Formula & Space group & Case & Theory & Remark & Energy of substitution [eV] \\
\hline
CdI2-type TiTe2 & - & chlorine substituting for tellurium, substitution level 1/18 & PET-OMat-S (machine-learned potential) & doubtful: it includes the strain energy of another functional's geometry & -1.30 \\
CaLaAuZn & F-43m & Ag substituting for Au, 1 in 8 & PBEsol & - & 0.97 \\
trigonal TiMo2Se6 & P3m1 & tellurium substituting for selenium (site 6 of 6), substitution level 1/24 & HSE06 & doubtful: it includes the strain energy of another functional's geometry & 0.61 \\
rhombohedral BiAlO3 & - & gallium substituting for bismuth, substitution level 1/8 & r2SCAN & - & 0.10 \\
rhombohedral Nb5C4N & R-3m & sulfur substituting for nitrogen, substitution level 1/4 & HSE06 & doubtful & 1.23 \\
BaPtSi3 & I4mm & Ag substituting for Pt, 1 in 5 & AM05 & doubtful: it includes the strain energy of another functional's geometry & 2.01 \\
tetragonal Ti2NiB2 & P4/mbm & palladium substituting for nickel, substitution level 1/8 & PET-OMat-S (machine-learned potential) & - & 0.18 \\
face-centered cubic Au & - & substitutional magnesium atom, substitution level 1/27 & PBEsol & doubtful & -1.54 \\
orthorhombic In6GaPAs6 & Imm2 & tin substituting for indium (site 4 of 6), substitution level 1/12 & PBEsol+D3(BJ) & doubtful: it includes the strain energy of another functional's geometry & 0.81 \\
alpha-V2O5 & - & phosphorus substituting for oxygen (1-fold site), substitution level 1/20 & r2SCAN & doubtful & 1.80 \\
monoclinic In6Ga & C2/m & magnesium substituting for indium (next to 2 Ga and 10 In), substitution level 1/24 & OFR2 & doubtful: it includes the strain energy of another functional's geometry & -0.12 \\
Heusler TiCo2Al & - & ruthenium substituting for titanium, substitution level 1/8 & PET-OMat-S (machine-learned potential) & - & 2.01 \\
KNCO & R3m & Si substituting for N, 1 in 16 & PET-OMat-S (machine-learned potential) & - & 4.20 \\
cubic MgTaRuCo & F-43m & iridium substituting for cobalt, substitution level 1/8 & r2SCAN & - & -1.47 \\
trigonal Hf3Sn2S2Se8 & P-3m1 & antimony substituting for tin, substitution level 1/6 & r2SCAN & doubtful: it includes the strain energy of another functional's geometry & 0.95 \\
orthorhombic Y4CuSn8 & Pmm2 & lutetium substituting for yttrium (site 2 of 4), substitution level 1/8 & r2SCAN+rVV10+SOC & doubtful: it includes the strain energy of another functional's geometry & 0.43 \\